Simulation summary

When Cr on La's site in hexagonal La2O3 in P-3m1 (net spin 2 μB at charge +1 and 3 μB at charge 0) is calculated with DD-r2SCAN (remark: such barriers missed their lab check, and real ones can be far lower), the Marcus electron-capture barrier, q = +1 is 0.23 eV.
We ran DD-r2SCAN on Cl_O in cuprite (copper(I) oxide) (net spin moment: 1 μB for charge 0, 0 μB for charge -1, metastable defect configuration for charge 0) (remark: it has rearranged away from the named sites; one charge is never the lowest (negative U); such barriers missed their lab check, and real ones can be far lower) and found that its Marcus electron-capture barrier, q = 0 is 1.73 eV and its Eb (Marcus), hole capture, q = -1 is 0.42 eV.
When Zn on Si's site in zinc-blende SiGe in F-43m (an ordered alloy, net spin 2 μB at charge 0 and 1 μB at charge -1) is calculated with DD-r2SCAN (remark: the spin is unsure; depends on the cell's size; such barriers missed their lab check, and real ones can be far lower), the Eb (Marcus), hole capture, q = -1 is 0.14 eV.
When Zn_Si in 4H-silicon carbide in P6₃mc (h Si site, moment 2 μB for q = 0 and 1 μB for q = -1, metastable structure for q = 0 and -1) is calculated with DFT (r2SCAN) (remark: the spin is unsure; such barriers missed their lab check, and real ones can be far lower), the Eb (Marcus), hole capture, q = -1 is 0.10 eV.
We ran DD-r2SCAN on Cd_Si in silicon (overall spin moment 2 μB when the defect charge is 0, 1 μB when it is -1) (remark: the spin is unsure; the carrier changes its orbital on the way; such barriers missed their lab check, and real ones can be far lower) and found that its Marcus electron-capture barrier, q = 0 is 0.69 eV and its Eb (Marcus), hole capture, q = -1 is 0.29 eV.
When interstitial F next to interstitial H in wurtzite GaN in P63mc (net spin 1 μB at charge +1 and 0 μB at charge 0, in a metastable form at charge 0) is calculated with hybrid DFT (HSE06) (remark: the same atoms are lower as another defect; from an extrapolated curve; such barriers missed their lab check, and real ones can be far lower), the Marcus electron-capture barrier, q = +1 is 0.17 eV, the classical hole capture barrier at charge 0 from the configuration coordinate diagram is 0.51 eV and the Eb (Marcus), hole capture, q = 0 is 0.31 eV.
We ran DD-r2SCAN on V_Cd in cadmium telluride (overall spin moment 0 μB when the defect charge is 0, 1 μB when it is -1) (remark: one charge is never the lowest (negative U); one vibration describes it poorly; from an extrapolated curve; such barriers missed their lab check, and real ones can be far lower) and found that its Marcus electron-capture barrier, q = 0 is 0.00 eV, its classical hole capture barrier at charge -1 from the configuration coordinate diagram is 0.26 eV and its Eb (Marcus), hole capture, q = -1 is 0.09 eV.
We ran HISS on Ir_In in cubic indium(III) oxide (In sublattice position coordinated by 6 O atoms, mean separation 2.18 Å, total spin magnetization 3 μB (charge state +3), 2 μB (charge state +2)) (remark: the carrier changes its orbital on the way; such barriers missed their lab check, and real ones can be far lower) and found that its Marcus electron-capture barrier, q = +3 is 1.51 eV.
When Al_As in aluminum arsenide (overall spin moment 3 μB when the defect charge is +1, 2 μB when it is 0) is calculated with HISS (remark: the carrier changes its orbital on the way; such barriers missed their lab check, and real ones can be far lower), the Marcus electron-capture barrier, q = +1 is 0.87 eV, the classical hole capture barrier at charge 0 from the configuration coordinate diagram is 0.39 eV and the Eb (Marcus), hole capture, q = 0 is 0.26 eV.
When Pt_Zr in monoclinic zirconium dioxide (net spin moment: 1 μB for charge -3, 0 μB for charge -4, metastable defect configuration for charge -3) is calculated with hybrid DFT (HSE06) (remark: it has rearranged away from the named sites; one charge is never the lowest (negative U); the host also self-traps holes; such barriers missed their lab check, and real ones can be far lower), the Eb (Marcus), hole capture, q = -4 is 0.96 eV.
We ran DFT (r2SCAN) on the V_Zn–Sn_Ga pair in IGZO in P2/m (ordered cations, spin moment of 1 μB in the 0 charge state and 0 μB in the -1 charge state) (remark: one charge is never the lowest (negative U); from an extrapolated curve; such barriers missed their lab check, and real ones can be far lower) and found that its Marcus electron-capture barrier, q = 0 is 0.87 eV, its classical hole capture barrier at charge -1 from the configuration coordinate diagram is 0.01 eV and its Eb (Marcus), hole capture, q = -1 is 0.02 eV.
When interstitial P in zinc-blende GaP in F-43m (net spin 1 μB at charge 0 and 0 μB at charge -1) is calculated with DD-r2SCAN (remark: other motions may carry the capture; such barriers missed their lab check, and real ones can be far lower), the Marcus electron-capture barrier, q = 0 is 0.48 eV and the Eb (Marcus), hole capture, q = -1 is 0.83 eV.
We ran hybrid DFT (HSE06) on the La_Hf–C_O pair in m-hafnia (O sublattice position coordinated by 3 Hf atoms, mean separation 2.08 Å, total spin magnetization 0 μB (charge state +3), 1 μB (charge state +2)) (remark: it has rearranged away from the named sites; such barriers missed their lab check, and real ones can be far lower) and found that its Marcus electron-capture barrier, q = +3 is 0.28 eV.
When Pt_Al in α-aluminum oxide (overall spin moment 0 μB when the defect charge is +1, 1 μB when it is 0) is calculated with hybrid DFT (HSE06) (remark: such barriers missed their lab check, and real ones can be far lower), the Marcus electron-capture barrier, q = +1 is 0.87 eV, the classical hole capture barrier at charge 0 from the configuration coordinate diagram is 1.22 eV and the Eb (Marcus), hole capture, q = 0 is 0.92 eV.
When Au_Ge in rutile germania in P4₂/mnm (net spin moment: 0 μB for charge +1, 1 μB for charge 0, metastable defect configuration for charge 0) is calculated with DFT (r2SCAN) (remark: the carrier changes its orbital on the way; such barriers missed their lab check, and real ones can be far lower), the Marcus electron-capture barrier, q = +1 is 0.02 eV, the classical hole capture barrier at charge 0 from the configuration coordinate diagram is 0.02 eV and the Eb (Marcus), hole capture, q = 0 is 0.02 eV.
We ran hybrid DFT (HSE06) on Ni_Ti in tetragonal STO (overall spin moment 0 μB when the defect charge is 0, 1 μB when it is -1) (remark: one charge is never the lowest (negative U); the carrier changes its orbital on the way; depends on the cell's size; may include a distortion of the host itself; such barriers missed their lab check, and real ones can be far lower) and found that its Marcus electron-capture barrier, q = 0 is 0.34 eV, its classical hole capture barrier at charge -1 from the configuration coordinate diagram is 0.02 eV and its Eb (Marcus), hole capture, q = -1 is 0.02 eV.
When V_Sc in cubic scandia (Sc sublattice position coordinated by 6 O atoms, mean separation 2.12 Å, total spin magnetization 0 μB (charge state +1), 1 μB (charge state 0)) is calculated with DD-r2SCAN (remark: the spin is unsure; may be a broken-symmetry spin state; the carrier changes its orbital on the way; such barriers missed their lab check, and real ones can be far lower), the Eb (Marcus), hole capture, q = 0 is 0.01 eV.
We ran hybrid DFT (HSE06) on the V_Ge–B_Ge pair in germanium (overall spin moment 0 μB when the defect charge is -1, 1 μB when it is -2) (remark: the spin is unsure; the pair isn't bound at some charges; depends on the cell's size; such barriers missed their lab check, and real ones can be far lower) and found that its Marcus electron-capture barrier, q = -1 is 0.30 eV.
When Ge on Si's site next to Sn on Si's site in alpha-quartz SiO2 in P3221 (net spin 0 μB at charge 0 and 1 μB at charge -1) is calculated with DD-r2SCAN (remark: the same atoms are lower as another defect; one vibration describes it poorly; other motions may carry the capture; such barriers missed their lab check, and real ones can be far lower), the Marcus electron-capture barrier, q = 0 is 0.04 eV.
When the Oᵢ–Hf_Si pair in beta-silicon nitride (net spin moment: 1 μB for charge -1, 0 μB for charge -2, metastable defect configuration for charge -1) is calculated with DFT (r2SCAN) (remark: one charge is never the lowest (negative U); from an extrapolated curve; such barriers missed their lab check, and real ones can be far lower), the Marcus electron-capture barrier, q = -1 is 2.43 eV, the classical hole capture barrier at charge -2 from the configuration coordinate diagram is 0.10 eV and the Eb (Marcus), hole capture, q = -2 is 0.07 eV.
We ran DD-r2SCAN on the V_As–O_As pair in gallium arsenide (net spin moment: 0 μB for charge +2, 1 μB for charge +1, metastable defect configuration for charge +2) (remark: one charge is never the lowest (negative U); one vibration describes it poorly; such barriers missed their lab check, and real ones can be far lower) and found that its Marcus electron-capture barrier, q = +2 is 0.12 eV, its classical hole capture barrier at charge +1 from the configuration coordinate diagram is 0.01 eV and its Eb (Marcus), hole capture, q = +1 is 0.00 eV.
We ran hybrid DFT (HSE06) on N_B in zinc-blende boron nitride (overall spin moment 0 μB when the defect charge is 0, 1 μB when it is -1) (remark: a lower electronic state was found; other motions may carry the capture; from an extrapolated curve; such barriers missed their lab check, and real ones can be far lower) and found that its Eb (Marcus), hole capture, q = -1 is 0.76 eV.